DFT results

r²SCAN+U+rVV10 gives Fe(OH)2 [P-3m1] a density of 3.62 g/cm3 and an energy above the convex hull of competing phases of -21 meV atom⁻¹. As measured, it has a density of 3.4 g/cm³ (C6 type).